Computed values

| Compound | System | Theory | Remark | Result |
|---|---|---|---|---|
| [Co(NH$_{3}$)$_{3}$(H$_{2}$O)$_{3}$]^2+ + NH$_{3}$ <=> [Co(NH$_{3}$)$_{4}$(H$_{2}$O)$_{2}$]^2+ + H$_{2}$O (aqueous) | - | PBE0-D3(BJ)/SMD//B3LYP-D4 with 12 explicit outer waters | the same calculation in ωB97M-V/SMD missed its lab check; the method's mean absolute error on like measurements is 2.2 log units | log₁₀ K$_{bind}$ (25 °C) 2.7 |
| aqueous-phase ligand substitution [Zn(H$_{2}$O)$_{6}$]²⁺ + CH$_{3}$S⁻ → [Zn(CH$_{3}$S)(H$_{2}$O)$_{4}$]⁺ + 2 H$_{2}$O | ligand, in any protonation state: methanethiolate | ωB97M-V/SMD//B3LYP-D4 with 12 explicit outer waters | this method missed its lab check; the method's mean absolute error on like measurements is 1.8 log units; a structure keeps a stray imaginary mode | log₁₀ K$_{bind}$ (25 °C) 6.9; standard free energy of reaction (ΔG°_r, 25 °C) -39.3 kJ mol⁻¹ |
| conversion of [Hg(NH$_{3}$)$_{3}$(H$_{2}$O)$_{2}$]²⁺ to [Hg(NH$_{3}$)$_{4}$]²⁺ in water with uptake of one NH$_{3}$ and loss of 2 H$_{2}$O | - | PBE0-D3(BJ)/SMD//B3LYP-D4 with 12 explicit outer waters | the same calculation in ωB97M-V/SMD missed its lab check; the method's mean absolute error on like measurements is 2.2 log units | log₁₀ K$_{bind}$ (25 °C) 1.6 |
| aqueous equilibrium [Co(SO4)(H2O)5] + SO4²⁻ ⇌ [Co(SO4)2(H2O)4]²⁻ + H2O | ligand, in any protonation state: sulfate | ωB97M-V/C-PCM//B3LYP-D4 with no outer waters | the same calculation in ωB97M-V/SMD missed its lab check | log₁₀ K$_{bind}$ (25 °C) 11.7 |
| conversion of aqueous [Al(C$_{2}$H$_{3}$O$_{2}$)(H$_{2}$O)$_{5}$]²⁺ to [Al(C$_{2}$H$_{3}$O$_{2}$)$_{2}$(H$_{2}$O)$_{4}$]⁺ by uptake of C$_{2}$H$_{3}$O$_{2}$⁻ and loss of H$_{2}$O | ligand, in any protonation state: acetate | r2SCAN-D4/SMD//B3LYP-D4 with no outer waters | the same calculation in ωB97M-V/SMD missed its lab check; the method's mean absolute error on like measurements is 8.8 log units | log₁₀ K$_{bind}$ (25 °C) 11.1 |
| reaction [Ni(H$_{2}$O)$_{6}$]²⁺ + C$_{4}$H$_{5}$NO$_{4}$²⁻ ⇌ [Ni(C$_{4}$H$_{5}$NO$_{4}$)(H$_{2}$O)$_{3}$] + 3 H$_{2}$O in aqueous solution | ligand, in any protonation state: iminodiacetate | ωB97M-V/C-PCM//B3LYP-D4 with no outer waters | the same calculation in ωB97M-V/SMD missed its lab check | log₁₀ K$_{bind}$ (25 °C) 30.3 |
| reaction of [In(H$_{2}$O)$_{6}$]³⁺ with H$_{2}$PO$_{4}$⁻ in water to give [In(H$_{2}$PO$_{4}$)(H$_{2}$O)$_{5}$]²⁺ and H$_{2}$O | ligand, in any protonation state: phosphate | ωB97M-V/SMD//B3LYP-D4 with 12 explicit outer waters | this method missed its lab check; the method's mean absolute error on like measurements is 1.8 log units | log₁₀ K$_{bind}$ (25 °C) 1.9; standard free energy of reaction (ΔG°_r, 25 °C) -11.0 kJ mol⁻¹ |
| inner-sphere complexation of [MoCl(H$_{2}$O)$_{5}$]²⁺ with Cl⁻ in water to give [MoCl$_{2}$(H$_{2}$O)$_{4}$]⁺ and H$_{2}$O | - | r2SCAN-D4/SMD//B3LYP-D4 with 12 explicit outer waters | the same calculation in ωB97M-V/SMD missed its lab check; the method's mean absolute error on like measurements is 1.9 log units | log₁₀ K$_{bind}$ (25 °C) 0.6 |
| the aqueous equilibrium [In(H2O)6]³⁺ + C2H4NO2⁻ ⇌ [In(C2H4NO2)(H2O)4]²⁺ + 2 H2O | ligand, in any protonation state: glycinate | PBE0-D3(BJ)/SMD//B3LYP-D4 with no outer waters | the same calculation in ωB97M-V/SMD missed its lab check; the method's mean absolute error on like measurements is 8.8 log units | log₁₀ K$_{bind}$ (25 °C) 20.7 |
| the aqueous equilibrium [Zn(H2O)6]²⁺ + C3H5O3⁻ ⇌ [Zn(C3H5O3)(H2O)5]⁺ + H2O | ligand, in any protonation state: L-lactate | ωB97M-V/SMD//B3LYP-D4 with no outer waters | this method missed its lab check; the method's mean absolute error on like measurements is 8.1 log units | log₁₀ K$_{bind}$ (25 °C) 5.1; standard free energy of reaction (ΔG°_r, 25 °C) -28.9 kJ mol⁻¹ |
| reaction [Cr(H$_{2}$O)$_{6}$]³⁺ + C$_{2}$O$_{4}$²⁻ ⇌ [Cr(C$_{2}$O$_{4}$)(H$_{2}$O)$_{4}$]⁺ + 2 H$_{2}$O in aqueous solution | ligand, in any protonation state: oxalate | ωB97M-V/C-PCM//B3LYP-D4 with no outer waters | the same calculation in ωB97M-V/SMD missed its lab check | log₁₀ K$_{bind}$ (25 °C) 39.2 |
| formation of [Y(C$_{2}$H$_{3}$O$_{2}$)(H$_{2}$O)$_{6}$]²⁺ and 2 H$_{2}$O from [Y(H$_{2}$O)$_{8}$]³⁺ and C$_{2}$H$_{3}$O$_{2}$⁻ in aqueous solution | ligand, in any protonation state: acetate | PBE0-D3(BJ)/SMD//B3LYP-D4 with no outer waters | the same calculation in ωB97M-V/SMD missed its lab check; the method's mean absolute error on like measurements is 8.8 log units | log₁₀ K$_{bind}$ (25 °C) 7.9 |